DFT results

DD-r2SCAN gives interstitial N in monoclinic ZrO2 [P21/c] (net spin 0 μB at charge +5 and 1 μB at charge +4, in a metastable form at charge +5) (remark: a lower electronic state was found; one charge is never the lowest (negative U); an unsure charge correction; such values missed their lab check) a vertical PL energy, conduction band electron captured by the defect at q = +5 of 3.77 eV. DD-r2SCAN gives La at the Ca position in cubic CaF₂ (net magnetization 1 μB (q = 0), 0 μB (q = -1), metastable geometry for q = 0) (remark: such values missed their lab check) a vertical PL energy, conduction band electron captured by the defect at q = 0 of 0.61 eV, an E_opt (vertical), electron photoionization to the conduction band from charge -1 of 3.23 eV, a vertical optical emission energy, defect to valence band, charge -1 before capture of 9.53 eV and a vertical optical transition energy for hole ionization at q = 0 of 12.15 eV. DD-r2SCAN predicts that Mo at the Cd position in CdTe (total magnetic moment 3 μB for q = +1 and 4 μB for q = 0) (remark: such values missed their lab check) has a vertical PL energy, conduction band electron captured by the defect at q = +1 of 0.49 eV, an E_opt (vertical), electron photoionization to the conduction band from charge 0 of 1.11 eV, a vertical optical emission energy, defect to valence band, charge 0 before capture of 0.69 eV and a vertical optical transition energy for hole ionization at q = +1 of 1.31 eV. DD-r2SCAN predicts that vanadium (V, which isn't a vacancy) on Si's site next to a vacancy of C in 4H-SiC [P63mc] (on the hexagonal site of C and the hexagonal site of Si, net spin 1 μB at charge 0 and 0 μB at charge -1) (remark: the spin is unsure; a lower electronic state was found; such values missed their lab check) has a vertical PL energy, conduction band electron captured by the defect at q = 0 of 0.93 eV, an E_opt (vertical), electron photoionization to the conduction band from charge -1 of 2.21 eV, a vertical optical emission energy, defect to valence band, charge -1 before capture of 1.30 eV and a vertical optical transition energy for hole ionization at q = 0 of 2.57 eV. DD-r2SCAN gives substitutional Re in C [Fd-3m] (total magnetic moment 1 μB for q = 0 and 0 μB for q = -1) (remark: such values missed their lab check) a vertical PL energy, conduction band electron captured by the defect at q = 0 of 2.19 eV, an E_opt (vertical), electron photoionization to the conduction band from charge -1 of 2.25 eV, a vertical optical emission energy, defect to valence band, charge -1 before capture of 3.34 eV and a vertical optical transition energy for hole ionization at q = 0 of 3.40 eV. DD-r2SCAN predicts that the complex formed by N at the O position and a vacant O site in α-Al₂O₃ (net magnetization 1 μB (q = +2), 0 μB (q = +1), metastable geometry for q = +2) (remark: such values missed their lab check) has a vertical PL energy, conduction band electron captured by the defect at q = +2 of 5.64 eV, an E_opt (vertical), electron photoionization to the conduction band from charge +1 of 8.91 eV, a vertical optical emission energy, defect to valence band, charge +1 before capture of 1.24 eV and a vertical optical transition energy for hole ionization at q = +2 of 4.51 eV. r2SCAN predicts that P on Si's site next to a vacancy of N in beta-Si3N4 [P63/m] (on the N site with 3 Si neighbours at a mean 1.74 Å, net spin 0 μB at charge -2 and 1 μB at charge -3) (remark: it has rearranged away from the named sites; such energies were too low in their lab check) has a vertical PL energy, conduction band electron captured by the defect at q = -2 of 0.13 eV, an E_opt (vertical), electron photoionization to the conduction band from charge -3 of 2.71 eV, a vertical optical emission energy, defect to valence band, charge -3 before capture of 2.28 eV and a vertical optical transition energy for hole ionization at q = -2 of 4.86 eV. r2SCAN predicts that Pd at the Mg position in MgO (total magnetic moment 1 μB for q = +1 and 2 μB for q = 0) (remark: such energies were too low in their lab check) has a vertical PL energy, conduction band electron captured by the defect at q = +1 of 2.66 eV, an E_opt (vertical), electron photoionization to the conduction band from charge 0 of 5.31 eV, a vertical optical emission energy, defect to valence band, charge 0 before capture of 0.39 eV and a vertical optical transition energy for hole ionization at q = +1 of 3.03 eV. DD-r2SCAN predicts that the complex formed by C at the O position and H in an interstitial position in HfZrO₄ [Pc] (O site, 2 Hf + 1 Zr neighbours at a mean 2.11 Å, net moment 1 μB at charge +2 and 0 μB at charge +1, metastable form at charge +1) (remark: it has rearranged away from the named sites; one charge is never the lowest (negative U); the host also self-traps holes; such values missed their lab check) has a vertical optical emission energy, defect to valence band, charge +1 before capture of 1.64 eV and a vertical optical transition energy for hole ionization at q = +2 of 3.90 eV. r2SCAN gives the complex formed by Sc at the Hf position and a vacant O site in monoclinic HfO₂ (O sublattice position coordinated by 4 Hf atoms, mean separation 2.20 Å, total spin magnetization 1 μB (charge state 0), 0 μB (charge state -1), metastable state of the 0 defect) (remark: the host also self-traps holes; such energies were too low in their lab check) a vertical optical emission energy, defect to valence band, charge -1 before capture of 2.32 eV and a vertical optical transition energy for hole ionization at q = 0 of 4.17 eV. r2SCAN gives a vacant Be site in wurtzite BeO [P6₃mc] (total magnetic moment 1 μB for q = -1 and 0 μB for q = -2) (remark: such energies were too low in their lab check) a vertical PL energy, conduction band electron captured by the defect at q = -1 of 6.02 eV, an E_opt (vertical), electron photoionization to the conduction band from charge -2 of 7.36 eV, a vertical optical emission energy, defect to valence band, charge -2 before capture of 1.20 eV and a vertical optical transition energy for hole ionization at q = -1 of 2.54 eV. HISS predicts that the complex formed by N at the O position and a vacant In site in bixbyite In₂O₃ [Ia-3] (In site type: 6 × O at mean 2.19 Å, spin polarization 0 μB at q = +2 and 1 μB at q = +1) (remark: it has rearranged away from the named sites; one charge is never the lowest (negative U); the host also self-traps holes; such values missed their lab check) has a vertical optical emission energy, defect to valence band, charge +1 before capture of 1.15 eV. HISS gives the complex formed by a vacancy and Li in an interstitial position in Ge (total magnetic moment 2 μB for q = -1 and 1 μB for q = -2) (remark: the spin is unsure; such values missed their lab check) a vertical PL energy, conduction band electron captured by the defect at q = -1 of 0.33 eV and a vertical optical transition energy for hole ionization at q = -1 of 0.73 eV. HSE06 predicts that S at the O position in alpha-quartz GeO₂ [P3₁21] (net magnetization 0 μB (q = +2), 1 μB (q = +1), metastable geometry for q = +2) (remark: the same atoms are lower as another defect; a lower electronic state was found; such energies were too low in their lab check) has a vertical PL energy, conduction band electron captured by the defect at q = +2 of 1.33 eV and a vertical optical transition energy for hole ionization at q = +2 of 4.26 eV. HISS predicts that Re at the In position in InP (total magnetic moment 2 μB for q = +2 and 1 μB for q = +1) (remark: such values missed their lab check) has a vertical PL energy, conduction band electron captured by the defect at q = +2 of 1.32 eV, an E_opt (vertical), electron photoionization to the conduction band from charge +1 of 1.57 eV, a vertical optical emission energy, defect to valence band, charge +1 before capture of 0.15 eV and a vertical optical transition energy for hole ionization at q = +2 of 0.41 eV. r2SCAN predicts that Sc at the Ce position in ceria (CeO₂) (total magnetic moment 3 μB for q = +2 and 2 μB for q = +1) (remark: the same atoms are lower as another defect; such energies were too low in their lab check) has a vertical PL energy, conduction band electron captured by the defect at q = +2 of 1.15 eV and a vertical optical transition energy for hole ionization at q = +2 of 1.08 eV.